1. decomposition of adsorbed SiBr$_{2}$ to adsorbed SiBr and adsorbed Br on the silicon-terminated (10$\bar{1}$1) face of hexagonal MoSi$_{2}$: rev-vdW-DF2 Br-Si distance in the transition state (breaking bond) 2.45 Å, magnitude of the transition state's imaginary frequency (rigid slab) 13 cm-1, net Bader charge on the adsorbate in the transition state -0.36 e, zero-point correction to the forward barrier -0.01 eV
2. cubic rocksalt (B1) AlN with magnesium and silicon substituting 8.33% and 8.33% of the cations, respectively, zero stress, one Al$_{40}$Mg$_{4}$Si$_{4}$N$_{48}$ special quasirandom structure (SQS): DFT (PBEsol) (remark: not checked against measurements) lattice constant a 4.052 Å
3. the reaction RhCp(CO)* → Rh(CO)* + (Cp)* on Rh(111): harmonic transition-state theory on rev-vdW-DF2 (remark: this method missed its lab check on barriers; DFT didn't follow the whole path) log10 of the forward rate constant in s⁻¹ (200 °C) 5.7, log10 of the forward rate constant in s⁻¹ (300 °C) 7.0, log10 of the forward rate constant in s⁻¹ (400 °C) 8.0, log10 of the backward rate constant in s⁻¹ (300 °C, per site at unit coverages) 6.4
4. PCl$_{3}$ on clean NiAl(110), molecular adsorbate, areal density 1.08 nm⁻²: vdW-DF2 (remark: the same calculation in r2SCAN+rVV10 missed its lab check; at best metastable, as a reacted form is lower in r2SCAN+rVV10) adsorption energy (negative if bound) -0.58 eV
5. Gd,Ta-codoped polar orthorhombic Hf$_{0.5}$Zr$_{0.5}$O$_{2}$ (Pca2₁) with 3.12% Gd and 3.12% Ta on the cation sites, 0 GPa, one Hf$_{15}$Zr$_{15}$GdTaO$_{64}$ quasirandom supercell, spatially uniform +P to −P switching, tetragonal pathway: DFT-LDA (remark: the same calculation in r2SCAN+rVV10 missed its lab check; real films switch at far lower fields) intrinsic coercive field from the path's steepest slope (forward) 13.6 MV/cm, intrinsic coercive field from the path's steepest slope (backward) 13.7 MV/cm
6. slab model of the orthorhombic Pca21 ZrO$_{2}$ (101) surface (free-standing, 8 cation layers), bulk polarization along c, 1×2 supercell, OH⁻ on the positive termination and H⁺ on the negative one, each at a coverage of 1 per 74 Å² cell: r2SCAN+rVV10 (remark: not checked against measurements) spacing between cation layers 1 and 2 (counted from the polarization's positive face) 1.537 Å, spacing between cation layers 2 and 3 (counted from the polarization's positive face) 1.957 Å, spacing between cation layers 3 and 4 (counted from the polarization's positive face) 1.824 Å, spacing between cation layers 4 and 5 (counted from the polarization's positive face) 1.839 Å, spacing between cation layers 5 and 6 (counted from the polarization's positive face) 1.828 Å, spacing between cation layers 6 and 7 (counted from the polarization's positive face) 1.937 Å
7. amorphous Ga-Zn oxide (Ga:Zn = 1:1), O atom (bonded to 1 Ga and 2 Zn at 1.80 to 2.03 Å), defect-free, quenched sample 2: r2SCAN with semicore states (remark: such values missed their lab check; a learned potential made the glass) quadrupole coupling C_Q of ¹⁷O 5.02 MHz
8. a free-standing (11-20) film of 10 cation layers cut from wurtzite (P63mc) GaN, at +2% biaxial strain, bare: r2SCAN+rVV10 (remark: not checked against measurements; the k-mesh can miss a band edge) electron affinity (from the bulk band edge, mean of both faces) 4.07 eV
9. low-density amorphous InGaZnO$_{4}$ (5.53 g/cm³), O atom (bonded to 1 In, 1 Ga and 1 Zn; 2.96 Å from the defect) at an O vacancy holding two H (charge 0; as two H on metals; the missing O was bonded to 2 In, 1 Ga and 1 Zn; nearest metals Ga at 1.7 Å, Zn at 2.1 Å, In at 2.5 Å, In at 2.8 Å and Ga at 2.9 Å): r2SCAN meta-GGA (remark: not checked against measurements; a learned potential made the glass; with the core hole its sign may differ) initial-state O 1s binding-energy shift (relative to its element's mean in the defect-free film) 0.19 eV, initial-state O 1s binding-energy shift (relative to the same atom without the defect) -0.06 eV
10. a free-standing (011) film of 5 cation layers cut from polar orthorhombic (Pmn21) HfO2, indexed on a 3.4 × 5.1 × 3.8 Å cell, with 4 H2O taken up on each face per 43 Å² cell, faces named by its polarization as cut: LDA on r2SCAN+rVV10 geometries (remark: not checked against measurements; the film left that phase as it relaxed, and what it became depends on the search; some molecules are loosely bound and turn easily; sensitive to the arrangement of H) vacuum level at the polarization's positive face minus that at its negative face 0.92 eV
11. bare (110) face of molybdenum, reaction MoO2Cl2 → MoO2Cl* + Cl* at a full inhibitor layer of 1,3-dimethylimidazol-2-ylidene (bound by IMe → C5H7N2* + ½ H2; 2.6 per nm²), less one molecule per cell,, 1.54 nm² supercell: rev-vdW-DF2//r2SCAN+rVV10 (remark: not checked against measurements; its electronic state is in doubt) reaction energy (from the separated reactants to the adsorbed products) -4.14 eV
12. NH3 adsorbed on bare TiN(111), ending in Ti, coverage 1.08 per nm², intact: RPBE (remark: the slab's magnetism is unchecked) shortest bond from adsorbate N to surface Ti 2.31 Å
13. an intermediate of the gas-phase ligand exchange TiBr4 + AlI3 → TiBr3I + AlBrI2, singlet, with both the old and the new bonds: PBE0-D3(BJ)//ωB97X-D3(BJ) (remark: not checked against measurements) enthalpy at 298 K relative to the separated reactants -49.1 kJ/mol
14. Cu2O (Pn-3m), N on O's site: r2SCAN meta-GGA (remark: this charge state isn't settled) distance from the N atom to its nearest neighbour, Cu (charge +1) 1.80 Å, displacement of the N atom from the lattice site (charge +1) 0.04 Å
15. gaseous IrF3Cl, name: chlorotrifluoroiridium: ωB97M-V without VV10//ωB97X-D3(BJ) dipole moment 1.48 D
16. a-TiO$_{2}$ with an OH site density of 4.1 sites/nm², reaction C6H11* + H2 → C6H12 + H* at a full inhibitor layer of 3-hexyne (bound by hexyne + H* → C6H11*; 2.7 per nm²), cell footprint 1.46 nm², gas pressure set to 10 Pa: transition-state theory on HSE06-D3(BJ)//r2SCAN+rVV10 (remark: r2SCAN+rVV10 missed its lab check on layers' densities and losses; one patch of a glass that a learned potential made; the loss may only thin the layer; with estimated vibrations) log10 of the net rate per site in s⁻¹, ignoring competing reactions (150 °C) -35.3, log10 of the net rate per site in s⁻¹, ignoring competing reactions (250 °C) -28.1, log10 of the net rate per site in s⁻¹, ignoring competing reactions (350 °C) -23.3, log10 of the net rate per site in s⁻¹, ignoring competing reactions (450 °C) -19.7
17. a-Al$_{2}$O$_{3}$ with an OH site density of 7.2 sites/nm², MoCl5 adsorbed on a full inhibitor layer of hexanethiol (bound by HexSH + OH* → C6H13S* + H2O; 4.5 per nm²), less one molecule per cell,, cell footprint 1.11 nm², gas pressure set to 10 Pa: transition-state theory on rev-vdW-DF2//r2SCAN+rVV10 (remark: not checked against measurements; one patch of a glass that a learned potential made; the slab has a lower form; with estimated vibrations) log10 of the equilibrium fractional coverage by the intact molecule, ignoring reactions (400 °C) -8.2
18. water attack facilitated by H$_{2}$SO$_{4}$(aq) on the SiN_x model cluster Si(NH$_{2}$)$_{2}$F-NHSiH$_{3}$ with rupture of the Si–N bond, reactants plus 3 explicit H2O, preformed etchant complex conc. 1 M, associative mechanism: PBE0-D3(BJ)/SMD//B3LYP-D4 (remark: this method missed its lab check; in ωB97M-V/SMD it lies below a neighboring minimum, so is no barrier from that side) Gibbs energy of the first transition state relative to the separated reactants (Si-O forms, 25 °C) 0.0 kJ/mol, Gibbs energy of the fourth transition state relative to the separated reactants (H transfer, 25 °C) -69.2 kJ/mol, Gibbs energy of the eighth transition state relative to the separated reactants (H transfer, 25 °C) -98.6 kJ/mol
19. ZnF$_{2}$(110) surface, ligand transfer F* + SiCl2(CH3)2 → Cl* + SiFCl(CH3)2, which hands Cl to a top Zn atom (originally bonded to 5 F), 1.65 nm² surface cell: r2SCAN+rVV10 (remark: this method missed its lab check on barriers) activation barrier (from the adsorbed state) 0.89 eV, transition-state energy (relative to the separated reactants) -0.26 eV, reverse barrier (from the adsorbed products) 0.79 eV, overall barrier (largest rise from any state to a later one, desorption included) 0.89 eV
20. gas-phase reaction SiH3(NiPr2) → SiH2 + HNiPr2: CCSD(T)//PBE0-D3(BJ) (remark: not checked against measurements) activation enthalpy at 298 K (one step) 271.2 kJ/mol
21. Li$_{2}$Sr$_{3}$ (P4$_{2}$/mnm, No. 136), at the r2SCAN equilibrium geometry: DFT (PBEsol) (remark: the structure isn't fully relaxed) ballistic conductance per area (across the (001) plane) 0.196 ×10¹⁵ S/m², ballistic conductance per area (across the (100) plane) 0.212 ×10¹⁵ S/m², ballistic conductance per area (across the (110) plane) 0.194 ×10¹⁵ S/m², ballistic conductance per area (across the (101) plane) 0.218 ×10¹⁵ S/m², ballistic conductance per area (across the (111) plane) 0.211 ×10¹⁵ S/m²
22. Ag$_{2}$ScAl (Fm$\bar{3}$m, No. 225): DFT (PBEsol) (remark: not checked against measurements) squared Drude plasma energy 23.6 eV²
23. SiO$_{2}$ layer on the (001) surface of silicon, Si atom (bonded to 1 O at 1.65 Å and 3 Si at 2.35 to 2.47 Å; 1.2 Å into the Si from the interface) in a stack: PBEsol ΔSCF on HSE06 geometries (remark: atoms' shifts narrowly missed their lab check; one small model of the interface; the frozen core made Si's shifts 12% too large in test molecules) core-level Si 2p binding-energy shift (relative to the mean line inside the Si) 0.97 eV, initial-state part of the Si 2p shift (relative to the mean line inside the Si) 0.70 eV, final-state (screening) part of the Si 2p shift (relative to the mean line inside the Si) 0.27 eV
24. MeNH2 adsorbed on Si0.5Ge0.5(100)-(2×1), with one H on each dimer atom, coverage 0.82 per nm², intact: ωB97M-V//r2SCAN+rVV10 (remark: not checked against measurements; one random arrangement of the alloy) adsorption energy (negative if bound) -0.37 eV
25. Bi adatom defect on a suspended 1T-SnSe$_{2}$ monolayer: HSE06 hybrid DFT (remark: such sites, shapes and spins missed their lab check) height of the Bi atom above the sheet's outer atomic plane (charge +1) 0.77 Å, Bader charge of the Bi atom (charge +1) 0.87 e, net spin moment (charge -1) 0.0 μB, distance from the Bi atom to its nearest neighbour, Se (charge -1) 2.64 Å, height of the Bi atom above the sheet's outer atomic plane (charge -1) 1.63 Å, Bader charge of the Bi atom (charge -1) 0.82 e
26. scandium–lead neutral-atom pair in isolation, best candidate found for the electronic ground state: scalar-relativistic r2SCAN highest occupied orbital energy (0.7 Å apart) -3.23 eV, highest occupied orbital energy (0.8 Å apart) -3.40 eV, highest occupied orbital energy (0.9 Å apart) -3.60 eV, highest occupied orbital energy (1 Å apart) -3.71 eV, highest occupied orbital energy (1.1 Å apart) -3.63 eV, highest occupied orbital energy (1.2 Å apart) -4.08 eV
27. β-Si$_{3}$N$_{4}$ (P6$_{3}$/m, No. 176), Ta on the Si site, defects of charge +1 at 1 × 10²⁰ cm⁻³, no scattering by free electrons or holes: HSE06 (partly with r2SCAN force constants) + T-matrix and Boltzmann transport (remark: the same calculation in r2SCAN missed its lab check on dopants that give free carriers; the defect's scattering is probably a little low; this method makes the pure crystal's conductivity far too high) mean phonon-defect scattering rate from the force-constant change alone (2 THz) 0.86 ns⁻¹, mean phonon-defect scattering rate from the force-constant change alone (3 THz) 11 ns⁻¹, mean phonon-defect scattering rate from the force-constant change alone (4 THz) 17 ns⁻¹, mean phonon-defect scattering rate from the force-constant change alone (6 THz) 97 ns⁻¹, mean phonon-defect scattering rate from the force-constant change alone (8 THz) 95 ns⁻¹, mean phonon-defect scattering rate from the force-constant change alone (12 THz) 74 ns⁻¹
28. rock salt GaN with Mg on 4.17% of the cation sites and Zr on 4.17% of the cation sites, stress-free, one quasi-random Ga44Mg2Zr2N48 cell: DFT-LDA (remark: not checked against measurements) lattice constant a 4.208 Å
29. wurtzite AlN alloyed with Zn and Zr at 8.33% and 8.33% of the cation sites, respectively, (0001) film, in-plane biaxial strain 0%, a single quasi-random Al$_{40}$Zn$_{4}$Zr$_{4}$N$_{48}$ configuration: DFT-LDA (remark: not checked against measurements) lattice constant a 3.147 Å, lattice constant c 4.974 Å
30. electron-impact dissociative attachment of BOCl$_{2}$ gas forming BOCl and Cl⁻: PBE0-D3(BJ)//ωB97X-D3(BJ) (remark: not checked against measurements) thermochemical threshold energy at 0 K -2.22 eV
31. IrH(PF$_{3}$)(ads) → Ir(PF$_{3}$)(ads) + H(ads) on the Ir(111) surface: rev-vdW-DF2 Ir-H distance in the transition state (breaking bond) 2.89 Å, magnitude of the transition state's imaginary frequency (rigid slab) 410 cm-1, net Bader charge on the adsorbate in the transition state -0.08 e, zero-point correction to the forward barrier -0.07 eV
32. non-crystalline In-Zn oxide of metal composition In:Zn = 2:1, In atom (neighbours O at 2.08, 2.08, 2.12, 2.14 and 2.18 Å; nearest metal Zn at 3.09 Å; 4.63 Å from the defect) at an O vacancy (charge +1; the missing O was bonded to 3 In; nearest metals In at 2.0 Å, In at 2.1 Å, In at 2.9 Å, In at 3.2 Å and In at 3.7 Å): r2SCAN meta-GGA (remark: not checked against measurements; a learned potential made the glass; it may ionize in a larger cell; this method's Ga and In couplings were 30 to 70% too small in two measured radicals; the isotropic part lacks core polarization; this form is never the stable one in HSE06) isotropic ¹¹⁵In hyperfine coupling 126 MHz, principal ¹¹⁵In hyperfine value (smallest in size) 124 MHz, principal ¹¹⁵In hyperfine value (middle in size) 124 MHz, principal ¹¹⁵In hyperfine value (largest in size) 129 MHz